Computed values

Calculations on a (110) film of Fe4PtNi (about 8 Å thick (on the ordered crystal's own axes)) with HSE06 yield a vacuum work function of 4.8 eV.

Calculations on Ti2Pd2In in P4/mbm with r2SCAN+SOC yield a ΔE_f of -0.5 eV per atom.